formula	space group	case	functional	result	experimental value
B2 InPd	-	+2.4% (110) biaxial strain	HSE06 hybrid DFT	computed band gap 0.00 eV	unstrained InPd (B2, Pm-3m): band gap = 0 eV (a metal, no gap)
W6SeS3	Amm2	-	SCAN	density of states within about 0.2 eV of the Fermi energy 0.655 states/eV per atom	-